Calculated properties

Mn4AuC2As (P-6m2), Fe substituting for Mn (site 1 of 2), 1 in 16 by DFT-r2SCAN -> N(E) within ~0.4 eV of E$_{F}$ 0.437 states/eV per atom, spin polarization near the Fermi level -15.58 %, total spin magnetic moment of the cell 39.47 μB, largest atomic spin magnetic moment 2.807 μB
Heusler MgNi2In (Fm-3m) by DFT (LDA) -> N(E) within ~0.4 eV of E$_{F}$ 0.594 states/eV per atom
hexagonal W-Rh compound WRh$_{3}$ (P6$_{3}$/mmc, no. 194), point defect $\mathrm{Ta_{W}}$, sublattice concentration 1/6 by DFT-r2SCAN -> N(E) within ~0.4 eV of E$_{F}$ 0.658 states/eV per atom
triclinic Mn-Fe-Co compound MnFe$_{2}$Co$_{2}$ (P-1, no. 2) by DFT-r2SCAN -> N(E) within ~0.4 eV of E$_{F}$ 0.518 states/eV per atom, spin polarization near the Fermi level -26.82 %, largest atomic spin magnetic moment 3.148 μB
trigonal zirconium iridium phosphide ZrIrP (P31m, no. 157), point defect $\mathrm{Fe_{Ir}}$, sublattice concentration 1/9 by DFT-HSE06 -> N(E) within ~0.4 eV of E$_{F}$ 0.323 states/eV per atom, spin polarization near the Fermi level 1.96 %, total spin magnetic moment of the cell 3.702 μB, largest atomic spin magnetic moment 2.788 μB
tetragonal Sr-La compound SrLa$_{4}$ (I4/mmm, no. 139), point defect $\mathrm{Y_{Sr}}$, sublattice concentration 1/5 by DFT-r2SCAN -> N(E) within ~0.4 eV of E$_{F}$ 1.518 states/eV per atom
hexagonal Zr$_{2}$N$_{2}$Te (P6$_{3}$/mmc, no. 194), point defect $\mathrm{Bi_{Te}}$, sublattice concentration 1/6 by HSEsol -> N(E) within ~0.4 eV of E$_{F}$ 0.111 states/eV per atom
tetragonal Hf-Mn-Ag compound Hf$_{3}$Mn$_{2}$Ag (P4/mmm, no. 123), point defect $\mathrm{Au_{Ag}}$, sublattice concentration 1/4 by DFT-r2SCAN -> N(E) within ~0.4 eV of E$_{F}$ 0.711 states/eV per atom